Computed values

Within ωB97X-D3(BJ), the bimolecular oxidative-addition reaction between IrCl₃(g) and SiH₄(g) producing IrH(SiH₃)Cl₃(g) (remark: a ground state's spin is unsure; a species has a lower, rearranged form) is found to have a Si···H separation in the product after cleavage of this bond of 2.15 Å, a Si–H Mayer bond order in the product (broken bond) of 0.12, an Ir-Si distance in the product (new bond) of 2.40 Å, a Mayer bond order (MBO) of the newly formed Ir–Si bond in the product of 0.77, an Ir-H distance in the product (new bond) of 1.53 Å and a Mayer bond order (MBO) of the newly formed Ir–H bond in the product of 0.81.
Within rev-vdW-DF2, CF₂ adsorbed on a bare CoSi₂(111) slab with a Si-Co-Si surface trilayer (coverage 0.91 per nm², intact) (remark: not checked against measurements; at best metastable, as a reacted form is lower in r2SCAN+rVV10) is found to have an adsorption energy E_ads (negative = exothermic) of -2.30 eV.
Within r2SCAN+rVV10, a C atom (in C7H7O; bonded to H and 2 C; one of 5 alike) of reacted benzaldehyde (turned into C7H7O (with H from the slab, on Si)) on (100)-oriented Si₀.₅Ge₀.₅ in the 2×1 dimer reconstruction with one chemisorbed H at every dimer atom (coverage 0.82 per nm²) (remark: one random arrangement of the alloy; other products may be lower) is found to have an interatomic distance between bonded C and H atoms of 1.08 Å, a carbon–carbon bond length of 1.39 Å and a perpendicular height above the outermost heavy atom of the adsorbate-free substrate of 3.0 Å.
Within harmonic transition-state theory on optB88-vdW//rev-vdW-DF2, the reaction Si2H6* → SiH3SiH2* + H* on Si-terminated TaSi2(10-12) (remark: the same calculation in rev-vdW-DF2 missed its lab check on barriers; it probably has a faster way to split; the saddle is mainly another motion than the bond's breaking; further bonds break past the saddle) is found to have a log10 of the reverse reaction rate per site in s⁻¹ at unit coverages and 300 °C of 9.4 and a log10 of the reactive sticking probability at 300 °C of 0.0.
An O atom (bonded to 1 In and 2 Ga; 3.74 Å from the defect) at interstitial H (charge +1; as a hydroxyl; nearest metals Ga at 2.5 Å, Ga at 2.5 Å, Ga at 2.7 Å, Ga at 2.8 Å and Ga at 3.1 Å) in a-In-Ga-O (cation ratio In:Ga = 1:5) was studied in DFT-r2SCAN (remark: such values missed their lab check; a learned potential made the glass), where its ¹⁷O QCC (C_Q) equals -4.70 MHz and its quadrupole asymmetry parameter η equals 0.74.
Within ωB97M-V//ωB97X-D3(BJ), the removal of one neutral hydrogen atom from a free, rearranged YH₂(OH)⁺ ion to leave YH(OH)⁺ (remark: not checked against measurements) is found to have a fragmentation energy at 0 K of 1.74 eV.
Within HISS, O₂ as a molecular interstitial in an amorphous oxide with cation composition Ga:Zn = 2:1 (at a site beside a void where it rests at charge 0 as a triplet O2 molecule, with O bonded to Zn at 2.34 Å, and O bonded to no metal) (remark: a learned potential made the glass; not checked against measurements, and a related check on crystals missed; one site in one model; includes a lasting rearrangement of the glass) is found to have a transition level (0/2-) below E_c of 1.29 eV and an acceptor level (0/-) below E_c of 1.65 eV.
A C atom (bonded to H, 2 C and Ru; one of 3 alike) of intact adsorbed (2,4-dimethylpentadienyl)(ethylcyclopentadienyl)ruthenium on clean Mo(110) (coverage 0.89 per nm²) was studied in RPBE ΔSCF on r2SCAN+rVV10 geometries (remark: not checked against measurements; partly dissociated, with a bond stretched by over 18%), where its core-level C 1s binding-energy shift (relative to C bonded to H, 2 C and Ru in gaseous Ru(EtCp)(dmpd), 1.43, 1.43 and 2.22 Å from its heavy neighbours, after adding the adsorbate-free surface's work function) equals -1.05 eV.